r2SCAN+rVV10 predicts that the reaction H2O → OH* + H* (dissociative adsorption) on bare (-111) surface of monoclinic HfO2 (A_cell = 1.31 nm²) has a length of the new hydrogen–oxygen bond in the reaction product of 0.98 Å and a length of the new oxygen–hafnium bond in the reaction product of 2.00 Å.